First-principles data

Compound; Case; Theory; mag. moment on the OSiCl3 (atomic spheres, 9.9 fs) [μ_B]; mag. moment on the OSiCl3 (atomic spheres, 20.25 fs) [μ_B]; mag. moment on the OSiCl3 (atomic spheres, 32.58 fs) [μ_B]; mag. moment on the OSiCl3 (atomic spheres, 45.79 fs) [μ_B]; mag. moment on the OSiCl3 (atomic spheres, 63.01 fs) [μ_B]; mag. moment on the OSiCl3 (atomic spheres, 82.93 fs) [μ_B]
α-quartz (SiO2) (0001) with 9.7 geminal SiOH/nm², 9.7 OH/nm² replaced by Cl; recoil ejection of OSiCl3 from the surface, kick along the outward normal to the group OSiCl3 as a whole, which has 1 O-Si bond to the surface and whose O lies 2.95 Å below the highest atom, 1.44 nm² cell at 0 K, one trajectory after a recoil of 21.11 eV; r2SCAN molecular dynamics; 0.00; 0.00; 0.00; 0.00; 0.00; 0.00